Computed values

amorphous InGaZnO4 (cooled at 270 K/ps), In atom (bonded to 5 O; to 6 O without the defect; 2.98 Å from the defect) at interstitial H (charge +1; as a hydroxyl; nearest metals Zn at 2.3 Å, In at 2.6 Å, Ga at 2.6 Å, Zn at 2.7 Å and In at 3.0 Å) by HSE06 on r²SCAN geometries (remark: such values missed their lab check, which had only other elements; a learned potential made the glass; the sign means little, as η is near 1) => ¹¹⁵In quadrupole coupling C_Q (eQV_zz/h) 172 MHz